Computed values

Ge dangling bond with two Ge and one O back bonds near the Ge(001)/Al2O3 interface, 0.2 Å into the Ge from interface 2, the lower (001) face of Ge against Al2O3 by hybrid DFT (HSE06) (remark: one site in one model; a metastable level; this method failed its lab check on Si and SiC) -> thermodynamic charge-state transition energy (+1/0) from the top of the germanium valence band 0.36 eV, thermodynamic charge-state transition energy (0/-1) from the top of the germanium valence band 0.15 eV
InGaZnO4 (P2/m), vacancy of In, Ga and Zn ordered in rows, charge 0, spin 1/2, on the In site with 6 O at a mean 2.19 Å, about C1 symmetry, nucleus: Ga with 4 O at 1.80 to 1.97 Å, 2.31 Å from the atom with the most spin by PBEsol on HSE06 geometries (remark: the state is in doubt) -> ⁶⁹Ga quadrupolar coupling constant CQ 30.3 MHz, net unpaired spin inside the atomic Voronoi polyhedron -0.001 electrons
SiO2(101) (α-cristobalite, single SiOH: 4.9 nm⁻²), C atom (bonded to 3 C and La; one of 3 alike) of intact adsorbed La(iPrCp)3, coverage 0.61 per nm² by PBEsol ΔSCF on r²SCAN+rVV10 geometries (remark: its lab check passed, but had no case like this; less sure, as electrons probably drifted into a level that the hole pulls down) -> carbon 1s ionisation energy referred to the adsorbate-free surface's vacuum level after calibration against a single measured line 289.10 eV
tetragonal tungsten disilicide (I4/mmm), tungsten atoms randomly occupying silicon lattice sites, 12.2 per 100 lattice sites, or 18% of the Si sites by LDA on PBEsol geometries (remark: a cell changed shape, which a film might not allow) -> Fermi-level DOS per atom 0.34 states/(eV atom)
pair of adjacent S vacancies in the same plane of a freestanding puckered GeS monolayer by r²SCAN+rVV10 (remark: a further charge may be stable) -> equilibrium charge state at midgap 0.00 e
the reaction cyclo[CH(SiH3)CHCHCHCH]* → cyclo[CH(SiH2)CHCHCHCH]* + H* on Si-terminated MnP-type RhSi(011) (axes b < a < c) by harmonic transition-state theory on r²SCAN+rVV10//rev-vdW-DF2 (remark: the same calculation in rev-vdW-DF2 missed its lab check on barriers; a pose with a barely broken bond is lower; the barrier may be too low, as DFT didn't follow the whole path; it probably has a faster way to split) -> log10(k1/s⁻¹), forward step, T = 200 °C 12.1, log10(k1/s⁻¹), forward step, T = 300 °C 12.3, log10(k1/s⁻¹), forward step, T = 400 °C 12.5
gas-phase dissociation SH(NEt2)⁻ (in loosely held pieces) → S(NEt2) + H⁻ by ωB97M-V//ωB97X-D3(BJ) (remark: not checked against measurements) -> D(0 K) 2.33 eV
neutral Si atom interacting with a neutral Bi atom in vacuum, lowest electronic state found, head-on collision, by centre-of-mass energy by scalar-relativistic CCSD(T) (remark: not checked against measurements) -> minimum approach distance at an energy of 300 eV 0.843 Å, minimum approach distance at an energy of 1000 eV 0.597 Å
SiH2CH3* dissociation to CH3* + SiH2* on TaSi2(10-12)-Si by harmonic transition-state theory on RPBE//rev-vdW-DF2 -> log10(k1/s⁻¹), forward step, T = 200 °C 2.7, log10(k1/s⁻¹), forward step, T = 300 °C 4.5, log10(k1/s⁻¹), forward step, T = 400 °C 5.8, log10 of the reverse rate coefficient in s⁻¹ per surface site at 300 °C, for unit coverages of the reacting species 5.6
ring-to-chain isomerization of adsorbed C6 on Si-terminated Mo3Si(110), chain-C6: a chain of bare carbon atoms, ring-C6: a ring of bare carbon atoms by harmonic transition-state theory on optB88-vdW//rev-vdW-DF2 (remark: the same calculation in rev-vdW-DF2 missed its lab check on barriers) -> log10(k1/s⁻¹), forward step, T = 200 °C 6.4, log10(k1/s⁻¹), forward step, T = 300 °C 7.6, log10(k1/s⁻¹), forward step, T = 400 °C 8.5, log10(k_−1/s⁻¹), reverse step, T = 300 °C -0.5
gas-phase reaction Al(N(CH3)2)2F → Al(N(CH3)2)F + N(CH3)2 by a collision-limit estimate on ωB97M(2)//PBE0-D3(BJ) with Lindemann falloff (remark: not checked against measurements) -> log10(k_max / s⁻¹) at 300 °C in 100 Pa N2, with k_max an upper bound on the rate constant -15.0
MoO2Br2 on NH-precovered Mo(110) (10.7 NH/nm²), 1.12 nm² cell by rev-vdW-DF2 (remark: this method missed its lab check on clean surfaces; the layer rearranges into a higher form than its reference, and a lower one may exist) -> adsorption energy, with more negative values meaning stronger binding -2.79 eV
cubic diamond (carbon), manganese in an interstitial position (Mn_i) by DFT (r2SCAN) -> distance between Mn and its nearest neighbor C in the +1 charge state 1.74 Å, distance between Mn and its nearest neighbor C in the 0 charge state 1.74 Å, distance between Mn and its nearest neighbor C in the -1 charge state 1.72 Å, distance between Mn and its nearest neighbor C in the -2 charge state 1.71 Å
an isolated pair of neutral B and Pb atoms, lowest electronic state found, relative to the separate atoms by scalar-relativistic LDA (remark: not checked against measurements) -> interaction energy ΔE_int at 0.5 Å 688.5 eV, interaction energy ΔE_int at 0.6 Å 394.6 eV, interaction energy ΔE_int at 0.7 Å 231.5 eV
amorphous In-Ga-Zn-O (In:Ga:Zn = 1:1:2), O atom (bonded to 2 In and 2 Zn; 2.94 Å from the defect) at interstitial H (charge -1; as a hydroxyl; nearest metals Zn at 2.3 Å, Zn at 2.5 Å, Zn at 2.6 Å, In at 2.9 Å and Zn at 2.9 Å) by LAK on r²SCAN geometries (remark: such values missed their lab check; a learned potential made the glass; it may ionize in a larger cell; metals trap two of the electrons, and in HSE06 such forms are almost never as stable as charge +1; includes a lasting rearrangement of the glass) -> ¹⁷O NMR quadrupolar coupling parameter C_Q -2.38 MHz
a Si dangling bond (backed by three N) with Al in place of the Si near the interface of SiO2 on Si3N4, 2.0 Å into the amorphous Si3N4 from interface 1 by hybrid DFT (HSE06) (remark: one site in one model) -> total spin moment in charge state +1 1 μB, nearest-neighbor distance of the Al atom, to N, charge state +1 1.781 Å, IAO atomic charge of Al for the defect in charge state +1 1.16 e, Hirshfeld spin population of the most spin-polarized atom, N, charge state +1 0.58 μB
MeSO3H adsorbed on Si(100)-(2×1), with one OH and one H on each dimer, and every OH on the same side of the row, coverage 0.85 per nm², reacted: split into CH4SO2 (unbound) and O (on Si), 1 S-O bond opened by rev-vdW-DF2//r²SCAN+rVV10 (remark: not checked against measurements; other products may be lower) -> reactive chemisorption energy, gas-phase reference (negative = exothermic) -2.45 eV
amorphous In-Ga-Zn-O (In:Ga:Zn = 3:2:1), 102 O atoms, defect-free, quenched sample 1 by r²SCAN with semicore states (remark: such values missed their lab check; a learned potential made the glass) -> average magnitude of the ¹⁷O quadrupole coupling constant C_Q over all O atoms 3.69 MHz, average magnitude of C_Q(¹⁷O) for the 51 O atoms bonded to 3 metals 4.68 MHz, average magnitude of C_Q(¹⁷O) for the 50 O atoms bonded to 4 metals 2.65 MHz
the reaction Mo(N(CH3)2)(NH)* → Mo(N(CH3)2)* + NH* on Mo/N-terminated β-Mo2N(001) by rev-vdW-DF2 (remark: this method missed its lab check) -> activation barrier relative to the adsorbed reactant 1.49 eV
monoclinic (P21/c) HfO2 with Sc on 6.25% of the cation sites and F on 3.12% of the anion sites, stress-free, one quasi-random Hf30Sc2O62F2 cell by r²SCAN+rVV10 (remark: not checked against measurements) -> ΔE vs. Pca2_1 -43.0 meV per formula unit
germanium substituting for boron next to an adsorbed hydrogen atom in suspended monolayer h-BN by r²SCAN+rVV10 (remark: depends on the cell's size; not checked against measurements) -> formation energy when neutral (from diamond-structure Ge, H2 gas and α-B) 3.50 eV
gas-phase dissociative electron attachment e⁻ + SiI(OMe)3 → SiI(OMe)2⁻ + OCH3 by ωB97M-V//ωB97X-D3(BJ) (remark: not checked against measurements) -> thermodynamic threshold (T = 0 K) 2.62 eV
cubic ruthenium aluminide (Pm-3m), step running along the [1-11] direction on the (110) facet, unreconstructed, one layer high, from the vicinal (3 2 -1) surface with terraces 6.1 Å wide by LDA on rescaled PBEsol geometries (remark: the same calculation in r2SCAN+rVV10 missed its lab check) -> E_step per period along the step 828 meV, E_step per unit length 161.4 meV/Å
amorphous In-Ga oxide (In:Ga = 1:1), In atom (neighbours O at 2.06, 2.11, 2.20, 2.23 and 2.43 Å; nearest metal Ga at 3.08 Å; 2.0 Å from the defect) at an O vacancy (charge +1; the missing O was bonded to 2 In and 1 Ga; nearest metals In at 1.9 Å, In at 2.0 Å, Ga at 2.3 Å, Ga at 3.6 Å and Ga at 3.6 Å) by LAK on r²SCAN geometries (remark: not checked against measurements; a learned potential made the glass; the isotropic part lacks core polarization; this form is never the stable one in HSE06) -> Fermi contact term for ¹¹⁵In 884 MHz, ¹¹⁵In hyperfine coupling tensor principal component (smallest in magnitude) 843 MHz, principal hyperfine parameter Aii of ¹¹⁵In (second largest in magnitude) 844 MHz, principal value of A(¹¹⁵In) with the largest magnitude 965 MHz
BHCl2 on the (110) surface of tungsten by detailed balance with unit sticking on r²SCAN+rVV10//rev-vdW-DF2 (remark: the same calculation in rev-vdW-DF2 missed its lab check on binding energies) -> log10(kd/s⁻¹) for desorption at 200 °C -11.9, log10(kd/s⁻¹) for desorption at 300 °C -6.8, log10(kd/s⁻¹) for desorption at 400 °C -3.3
the reaction CH3NC* → CH2NC* + H* on Rh(111) by harmonic transition-state theory on rev-vdW-DF2 (remark: this method missed its lab check on barriers) -> log10(k1/s⁻¹), forward step, T = 200 °C 3.3, log10(k1/s⁻¹), forward step, T = 300 °C 4.6, log10(k1/s⁻¹), forward step, T = 400 °C 5.6, log10 of the reverse rate coefficient in s⁻¹ per surface site at 300 °C, for unit coverages of the reacting species 6.0
Al2Lu (Fd-3m), interstitial C by DFT (r2SCAN) (remark: not checked against measurements) -> defect formation energy relative to the lowest-energy C site at the Al-rich limit where a native defect becomes spontaneous 0.00 eV, defect formation energy relative to the lowest-energy C site at the Lu-rich limit where a native defect becomes spontaneous 0.00 eV, formation energy relative to the most stable C site, at the midpoint of the chemical potential range 0.00 eV
Si3N4/Si(001), Si atom (bonded to 1 O at 1.61 Å and 3 N at 1.67 to 1.77 Å; bonded to the added O; 1.7 Å into the amorphous Si3N4 from the interface) at an N dangling bond (backed by two Si) with O in place of the N (charge 0; 0.6 Å into the amorphous Si3N4 from the interface) in a stack by PBEsol ΔSCF on HSE06 geometries (remark: atoms' shifts narrowly missed their lab check; one small model of the interface; the frozen core made Si's shifts 12% too large in test molecules) -> Si 2p core-level shift relative to the same atom in the defect-free structure 0.35 eV, initial-state part of the defect-induced Si 2p BE shift (same atom, with vs. without the defect) 0.26 eV, final-state (screening) contribution to the Si 2p binding energy shift relative to the same atom in the defect-free structure 0.09 eV
gas-phase reaction SeMeF → SeMe + F by ωB97M(2)//PBE0-D3(BJ) -> BDE at 298 K 338.2 kJ/mol
amorphous Si3N4, surface groups: 4.3 NH2/nm² + 4.3 NH/nm², reaction N-H* + Ru(dmpd)2 → N-Ru(dmpd)* + Hdmpd (Ru(dmpd)2 = bis(2,4-dimethylpentadienyl)ruthenium), 1.16 nm² cell by r²SCAN+rVV10 (remark: not checked against measurements; its edge-sharing tetrahedra may be unusually reactive; one patch of a glass that a learned potential made; the slab has a lower form) -> final-state energy with products adsorbed, relative to reactants at infinite separation -0.19 eV, net reaction energy with reactants and products at infinite separation 1.30 eV, reaction energy between isolated reactants and isolated products, surface annealed 1.19 eV, reaction energy for desorption of the gaseous product 1.50 eV
monolayer MoS2 on a polar monolayer of CuInP2S6, 2×2 on 1×1 cells, the polar layer strained to fit, the polar layer's dipole away from MoS2, which lies on its side without the Cu by optB86b-vdW (remark: not checked against measurements) -> VBM relative to the vacuum level above -6.119 eV, conduction band edge Ec relative to the vacuum level on the upper side -5.243 eV
a-HfO2 with a surface OH coverage of 6.7 per nm², reaction Ti(NMe2)4 → Ti(NMe2)3* + NMe2* (Ti(NMe2)4 = tetrakis(dimethylamido)titanium), 1.19 nm² cell by r²SCAN+rVV10 (remark: this method missed its lab check on barriers; a lower path may exist; includes a rearrangement of the surface; one patch of a glass that a learned potential made) -> activation energy from the adsorbed state 1.07 eV